Computed values

MoO3-II [P21/m], +1.5% uniaxial strain along [001], other dimensions held by r²SCAN+rVV10 → lowest optical phonon frequency at Γ (imaginary shown as negative) 95.93 cm-1
CaAgInSi₂ [I4̄m2] by MACE-MPA-0 (machine-learned potential) → enthalpy of formation -0.17 eV atom⁻¹